Computed values

Within r²SCAN+rVV10, B12Br12Cs2 [R-3] is found to have an average Bader volume of Cs of 39.0 Å³, an average Bader volume of B of 6.1 Å³ and an average Bader volume of Br of 37.9 Å³. Within r2SCAN meta-GGA, CGa2Mn2Y [P4/mmm] is found to have a density of states at the Fermi energy of 0.33 per eV per atom. Within r²SCAN+U, SrLaMnTiO6 [Pc] is found to have a calculated E_g^dir of 1.19 eV. Ga3Zn2Zr [Cmmm] was studied in r2SCAN meta-GGA, where its real part of the dielectric function at 633 nm equals 8.3 and its imaginary part of the dielectric function at 633 nm equals 37. Within r2SCAN meta-GGA, DyZn3 [Pnma] is found to have an average Bader volume of Dy of 17.3 Å³ and an average Bader volume of Zn of 18.0 Å³. Within HSE06 hybrid DFT, Mn2GeSe4 [Pnma] is found to have a calculated E_g^dir of 1.46 eV. NaSn [I41/acd] was studied in r2SCAN meta-GGA, where its slope of E_g versus pressure equals -48.4 meV/GPa, its calculated dE_g/d ln V equals 0.93 eV, its calculated hydrostatic deformation potential of the lowest direct gap (dE/d ln V) equals 1.17 eV and its hydrostatic bulk modulus equals 19.3 GPa. Sc5P3 [P63/mcm] was studied in r2SCAN meta-GGA, where its logarithmic volume derivative of the magnetic moment equals 1.28 and its hydrostatic bulk modulus equals 104 GPa. O6SnSr2V [P2_1/c] was studied in r²SCAN+U, where its total magnetic moment per atom equals 0.1 Bohr magnetons per atom. Within r²SCAN shifted to the HSE06 gap, Hf2Pt4Sb4Ti [I-42m] is found to have a n_∞ of 3.91, a high-frequency relative permittivity of 15.3, a refractive index at 589 nm of 5.69, a Δn(λ → ∞) of 0.088, a Δn(589 nm) of 0.797 and an optical absorption edge at 1 μm⁻¹ (direct transitions only) of 1.81 eV. Within r2SCAN meta-GGA, Al13Sr7 [P-3m1] is found to have a formation energy of -0.3 eV per atom. Within r2SCAN meta-GGA, PdSr2Zn2 [C2/m] is found to have an average QTAIM charge of Sr of 1.28 e, an average QTAIM charge of Pd of -1.27 e and an average QTAIM charge of Zn of -0.64 e.